DFT results

- CH3CHCHC(CH3)O on Al/Cu-terminated θ-CuAl2(101): optB88-vdW//rev-vdW-DF2 (remark: the same calculation in rev-vdW-DF2 missed its lab check on binding energies) harmonic free energy of adsorption at 10 Pa and 200 °C -0.41 eV, harmonic free energy of adsorption at 10 Pa and 300 °C -0.12 eV, harmonic free energy of adsorption at 10 Pa and 400 °C 0.17 eV
- Rh(100) with adsorbed Al(CH3)3: rev-vdW-DF2 (remark: this method missed its lab check on binding energies) harmonic free energy of adsorption at 10 Pa and 200 °C -0.85 eV, harmonic free energy of adsorption at 10 Pa and 300 °C -0.55 eV, harmonic free energy of adsorption at 10 Pa and 400 °C -0.25 eV